DFT (LDA) predicts that InGa2AlP4 [I-4] has an energy of mixing from In3AlP4 and Ga3AlP4 in the I-42m structure of 5.904 meV/atom.

DFT-HSE06 predicts that In2GaAlP4 [I-4] (remark: doubtful: it includes the strain energy of another functional's geometry) has an energy of mixing from In3AlP4 and Ga3AlP4 in the I-42m structure of 3.421 meV/atom.